First-principles data

r2SCAN+rVV10 run on amorphous ZrSiO4, one triplet O2 molecule, at one cell's lowest site, centred 2.52 Å from the nearest atom of the undisturbed glass, closest contact O to O 2.63 Å, at rest (remark: a learned potential made the glass; bonds of the glass change; the search can miss sites where the gas takes an electron or reacts) finished: molecular Bader charge = -0.05 e, guest-to-free-molecule spin moment ratio = 0.98, bond length r of the molecule = 1.226 angstrom, max. glass-atom displacement = 0.49 angstrom, glass-network distortion energy ΔE_dist = 0.11 eV
r2SCAN+rVV10 run on GeS₂ with an amorphous structure, one triplet O2 molecule, transition-state structure in one cell's limiting constriction, whose centre lies 2.42 Å from the nearest atom of the undistorted network, shortest contact 2.88 Å from guest O to host S (remark: a learned potential made the glass; the search can miss sites where the gas takes an electron or reacts; one of the path's saddles is unconfirmed, so the barrier may be too low) finished: molecular Bader charge = -0.07 e, guest-to-free-molecule spin moment ratio = 0.97, bond length r of the molecule = 1.225 angstrom, max. glass-atom displacement = 0.57 angstrom, glass-network distortion energy ΔE_dist = 0.25 eV
r2SCAN+rVV10 run on amorphous As2Se3, one triplet O2 molecule, at one cell's lowest site, centred 3.28 Å from the nearest atom of the undisturbed glass, closest contact O to Se 3.31 Å, at rest (remark: a learned potential made the glass; the search can miss sites where the gas takes an electron or reacts) finished: molecular Bader charge = -0.06 e, guest-to-free-molecule spin moment ratio = 0.98, bond length r of the molecule = 1.227 angstrom, max. glass-atom displacement = 0.25 angstrom, glass-network distortion energy ΔE_dist = 0.02 eV